- hafnium zirconium oxide (HfZrO4) [Pc], tungsten-lanthanum pair (W_Hf–La_Hf), polar orthorhombic phase, Hf and Zr in alternate (001) planes, charge -2, spin 3/2, about C1 symmetry, nucleus: W with 6 O at 2.07 to 2.19 Å, part of the defect and with the most spin: PBEsol on HSE06 geometries (remark: transition-metal guests' couplings missed their lab check; the orbital term is left out, and may be large; the isotropic part lacks core polarization) axial ¹⁸³W hyperfine coupling b (A∥ = a + 2b) -2.96 MHz
- monoclinic HfO2, tungsten-sulfur pair (W_Hf–S_O), charge -1, spin 3/2, on the O site with 3 Hf at a mean 2.08 Å, about C1 symmetry, nucleus: W with 5 O at 2.02 to 2.20 Å and 1 S at 2.29 Å, part of the defect and with the most spin: r2SCAN on HSE06 geometries (remark: transition-metal guests' couplings missed their lab check; the orbital term is left out, and may be large; the isotropic part lacks core polarization; in a test radical the isotropic part was over 25% off the all-electron value) axial ¹⁸³W hyperfine coupling b (A∥ = a + 2b) 1.24 MHz